Computed values

initially bare β-Si3N4(10-10), then modified (added HF: 6.8 per nm²), recoil ejection of SiF2 from the surface, T = 0 K, supercell area 1.32 nm², outward normal recoil of the whole SiF2 species, with its Si atom 2.26 Å deeper than the topmost atom and 2 Si–N bonds to the surface | r2SCAN molecular dynamics (remark: not checked against measurements) | residual outward E_trans of escaped SiF2 (est., E_recoil = 13.9 eV): 0.77 eV | residual outward E_trans of escaped SiF2 (est., E_recoil = 14.66 eV): 1.71 eV